compound; symmetry; system; method; remark; result
GaPSe4; P-42c; -; rVV10; -; "computed widest gap near the Fermi level 1.141 eV; computed gap between filled and empty levels 1.141 eV"
ScIn2Al2N5; Imm2; B_Al, 1 in 10; PET-OMat-S (machine-learned potential); -; substitution energy 2.64 eV
Ba2MgB2O6; R-3m; Se_O, 1 in 24; HSE06 hybrid DFT; doubtful: the cell isn't fully relaxed; substitution energy 4.52 eV
InSnI3; R-3; (11-20) slab, 8.0 Å film; r2SCAN meta-GGA; -; electron affinity 3.43 eV
Cu4Al3GaO8; C2/m; -; DFT (PBEsol); -; energy of mixing from CuAlO2 and CuGaO2 in the P63/mmc structure 6.447 meV/atom
CaGa4; I4/mmm; (100) surface, 10.8 Å film; BEEF-vdW; -; computed band gap 0.00 eV
YPdAs2; C2/m; neutral H interstitial, 32-atom cell; HSE06 hybrid DFT; doubtful: the cells may differ in a second way, such as a distortion that only some of them made, so their differences needn't come from the stated change; density of states within about 0.4 eV of the Fermi level 0.418 states/eV per atom
YScTe; P4/nmm; -; r2SCAN meta-GGA; -; "lattice constant a 4.244 Å; lattice constant c 8.356 Å"
Nb2W2S5Te3; Pm; vanadium substitutional on niobium (4-fold site), 1 in 4; MACE-MPA-0 (machine-learned potential); doubtful: it includes the strain energy of another functional's geometry; substitution energy 0.59 eV
Zr2Pt2GaBi; I-42d; -; MS0; -; hole mass (harmonic mean over directions) 0.445 m_e
Ti4RuCoCu2; P4mm; Ti_Ru^×, 32-atom cell; r2SCAN meta-GGA; doubtful; "density of states within about 0.4 eV of the Fermi level 0.760 states/eV per atom; spin polarisation near the Fermi level -5.56 %; net spin moment of the cell 4.521 μB; largest spin moment on one atom 1.722 μB"
Sc7BiTe2Se2; P1; close pair; r2SCAN meta-GGA; doubtful: it includes the strain energy of another functional's geometry; interaction energy of the pair (negative for attraction) -1.172 eV
RuCuAl4; -; film, in (100) orientation,, about 12 Å thick, with In for the outermost Al; HSE06 hybrid DFT; -; work function 4.04 eV
MgPd3Au3; P6_3/m; (0001) slab, 9.3 Å film; r2SCAN+D3(BJ)-ATM; -; surface energy 1.30 J/m2
Ni4Zn; R-3m; (10-11) slab, 4.3 Å film; r2SCAN meta-GGA; doubtful: the cells may differ in a second way, such as a distortion that only some of them made, so their differences needn't come from the stated change; work function 4.55 eV
Mg6Pt2Ag; P-3m1; (10-10) surface, 11.9 Å film; PET-MAD-S 1.6 (machine-learned potential); -; surface energy 1.16 J/m2
rutile HfO2; P42/mnm; neutral O vacancy, 24-atom cell, Hf-rich; MACE-MPA-0 (machine-learned potential); -; formation energy 0.67 eV
Pb2CdSe3; P-3m1; (10-10) slab, 10.9 Å film; HSE06 hybrid DFT; -; surface energy 0.35 J/m2
ZrTi2Se6; -; V_Ti^× in a sheet, 27-atom cell; HSE06 hybrid DFT; doubtful; ionization energy 6.24 eV
NbSn2; I4/mmm; (100) slab, 5.4 Å film; DFT (PBEsol); -; density of states within about 0.2 eV of the Fermi level 0.677 states/eV per atom
Zr2WMoS8; Pmm2; V_S^× (next to 2 Mo and 1 Zr), 24-atom cell, from the pure elements; DFT-LDA; doubtful: it includes the strain energy of another functional's geometry; formation energy 2.57 eV
Mg2ZnS2Se; Cmc2_1; (100) slab, 6.0 Å film; HSE06 hybrid DFT; -; electron affinity 2.61 eV
SnPt3S8; -; neutral Sn-on-Pt antisite (site 1 of 2) in a sheet, 36-atom cell, from the pure elements; r2SCAN meta-GGA; -; formation energy -0.32 eV
CrMn2C; Cmcm; V_Mn^×, 24-atom cell, from the pure elements; revTPSS; doubtful: it includes the strain energy of another functional's geometry; formation energy 2.39 eV